{"compound": "gas-phase reaction SnH3(vinyl) → SnH4 + C2H2", "method": "ωB97M(2)//PBE0-D3(BJ)", "remark": "not checked against measurements", "one-step activation enthalpy at 298 K [kJ/mol]": 358.9}
{"compound": "Ru–CH₂CHCHCH bond cleavage in adsorbed Ru(CH₂CHCHCH), giving Ru* + CH₂CHCHCH*, on Ru(101̄5)", "method": "harmonic transition-state theory on optB88-vdW//rev-vdW-DF2", "remark": "the same calculation in rev-vdW-DF2 missed its lab check on barriers", "log10 of the rate constant of the forward reaction in s⁻¹ at 200 °C": 7.7, "log10 of the rate constant of the forward reaction in s⁻¹ at 300 °C": 8.6, "log10 of the rate constant of the forward reaction in s⁻¹ at 400 °C": 9.2, "log10 of the reverse rate constant in s⁻¹ at 300 °C, per site at unit coverages": 12.3}